{"compound": "tetragonal MnGa(AsO4)2", "space_group": "I-4", "method": "HSE06", "remark": "the magnetic order is undecided", "largest atomic moment [μB]": 3.23, "magnetisation [T]": 0.24, "lead of parallel spins over the best other order [meV per magnetic atom]": 0.0}
{"compound": "Cu2NiN2F4", "space_group": "P2/m", "method": "r²SCAN+rVV10", "remark": "the magnetic order is undecided", "largest atomic moment [μB]": 1.71, "magnetisation [T]": 0.22, "lead of parallel spins over the best other order [meV per magnetic atom]": 0.0}
{"compound": "rhombohedral FePd3GaAl3", "space_group": "R3m", "method": "r²SCAN", "largest atomic moment [μB]": 2.13, "magnetisation [T]": 0.00, "size of the spin polarisation at Fermi level [%]": 0.00, "lead of parallel spins over the best other order [meV per magnetic atom]": -45}
{"compound": "monoclinic Cu2AuO3", "space_group": "C2", "method": "r²SCAN", "largest atomic moment [μB]": 0.67, "magnetisation [T]": 0.00, "size of the spin polarisation at Fermi level [%]": 0.00, "lead of parallel spins over the best other order [meV per magnetic atom]": -23}
{"compound": "WMo4Fe", "space_group": "P4/mmm", "method": "r²SCAN", "largest atomic moment [μB]": 2.69, "magnetisation [T]": 0.00, "size of the spin polarisation at Fermi level [%]": 0.00, "lead of parallel spins over the best other order [meV per magnetic atom]": -8}
{"compound": "triclinic Co5SiP2", "space_group": "P1", "method": "r²SCAN+rVV10", "remark": "the magnetic order is undecided", "largest atomic moment [μB]": 0.75}
{"compound": "orthorhombic Rb2PdCr2Te4", "space_group": "Fmmm", "method": "r²SCAN+rVV10", "largest atomic moment [μB]": 3.53, "magnetisation [T]": 0.00, "lead of parallel spins over the best other order [meV per magnetic atom]": -66}
{"compound": "monoclinic Ti3Cu3Sb4", "space_group": "P21/c", "method": "r²SCAN+rVV10", "remark": "the magnetic order is undecided", "largest atomic moment [μB]": 0.26, "magnetisation [T]": 0.00, "size of the spin polarisation at Fermi level [%]": 0.00, "lead of parallel spins over the best other order [meV per magnetic atom]": -1}
{"compound": "rhombohedral Li7TaMo4Tc3O24", "space_group": "R3", "method": "r²SCAN+U", "largest atomic moment [μB]": 1.44, "magnetisation [T]": 0.00, "lead of parallel spins over the best other order [meV per magnetic atom]": -61.4}
{"compound": "triclinic CuSnOF7", "space_group": "P1", "method": "r²SCAN+rVV10", "largest atomic moment [μB]": 1.12, "magnetisation [T]": 0.00, "size of the spin polarisation at Fermi level [%]": 0.00, "lead of parallel spins over the best other order [meV per magnetic atom]": -36.9}
{"compound": "monoclinic ZrRuF8", "space_group": "P2/m", "method": "r²SCAN+rVV10", "largest atomic moment [μB]": 1.05, "magnetisation [T]": 0.00, "lead of parallel spins over the best other order [meV per magnetic atom]": -1}
{"compound": "triclinic Bi2CuInO6", "space_group": "P-1", "method": "HSE06+D3", "largest atomic moment [μB]": 0.72, "magnetisation [T]": 0.00, "lead of parallel spins over the best other order [meV per magnetic atom]": -93}